| formula | case | functional | remark | segregation energy from an interstitial site in bulk NiAl (negative if bound) (mean per solute atom) [eV] |
|---|---|---|---|---|
| sulfur at an asymmetric Σ75 (3 -4 0)/(2 -11 10) grain boundary with a misorientation of 52.2° in CsCl-type NiAl | lowest-energy decoration found, 3.25 solute atoms per nm² | DFT (r2SCAN) | not checked against measurements; the solute changed the boundary's structure; counted from an added atom in the bulk, though it's lower there on a host's site | -4.69 |